Calculated properties

Formula  Symmetry  Case  Theory  Remark  Calculated band gap [eV]  measured
α-PbO2-type germania  -  -  HSE06 hybrid DFT  -  3.95  GeO2 (rutile, P42/mnm): band gap 4.68 eV
MoCu$_3$RuNi$_3$ intermetallic  Pmm2  -  r2SCAN meta-GGA  -  0.00  -
LaB$_2$C  R$\bar{3}$m  -  HSE06 hybrid DFT  -  0.00  -
BeCd$_2$O$_3$ (beryllium cadmium oxide)  Cmc2$_1$  (110) facet, film thickness 15.0 Å  HSE12  -  2.17  -
TiW$_2$NbO$_8$ (titanium tungsten niobium oxide)  Cmmm  -  HSE06 hybrid DFT  -  0.00  -
Sn$_2$Ge$_2$SeTe$_3$  P$\bar{1}$  -  N12  doubtful: the gap is so narrow that the bands may be crossed or inverted  0.11  -
Heusler TaCo$_2$Al (110) surface  -  film thickness 4.2 Å  DFT (PBEsol)  -  0.00  -
TaCrFe2Ir12  Pmm2, #25  -  r2SCAN meta-GGA  not the ground state  0.00  -